Calculated properties

the antipolar Pbca phase of HfO2 with Al substituted on 12.5% of the cation sites and 3.12% of the O sites vacant for charge compensation (in-plane lattice fixed to the polar phase's (111) plane at +2% biaxial strain, most stable orientation of this phase, one Hf28Al4O62 special quasirandom structure) was studied in r2SCAN+rVV10 (remark: not checked against measurements; the monoclinic phase is strongly distorted), where its energy difference ΔE w.r.t. the monoclinic (m) film equals 27.4 meV per formula unit.

Within GGA-PBEsol, the antipolar Pbca phase of ZrO2 with Ga substituted on 12.5% of the cation sites and 3.12% of the O sites vacant for charge compensation (in-plane lattice fixed to the polar phase's (001) plane at +2% biaxial strain, most stable orientation of this phase, one Zr28Ga4O62 special quasirandom structure) (remark: not checked against measurements) is found to have an energy difference ΔE w.r.t. the monoclinic (m) film of 82.0 meV per formula unit.

the tetragonal (P42/nmc) phase of ZrO2 doped with La on 12.5% of cation sites, with 3.12% of the O sites vacant for charge compensation (in-plane lattice fixed to the polar phase's (001) plane at -2% biaxial strain, most stable orientation of this phase, one Zr28La4O62 special quasirandom structure) was studied in r²SCAN (remark: the same calculation in r2SCAN+rVV10 missed its lab check), where its energy difference ΔE w.r.t. the monoclinic (m) film equals -50.3 meV per formula unit.

antipolar orthorhombic (Pbca) HfO2 with La on 12.5% of the cation sites and compensating vacancies on 3.12% of the O sites (clamped to the polar phase's (111) plane at +2% biaxial strain, in its own lowest orientation, one quasi-random Hf28La4O62 cell) was studied in r²SCAN (remark: not checked against measurements), where its energy difference ΔE w.r.t. the monoclinic (m) film equals -10.0 meV per formula unit.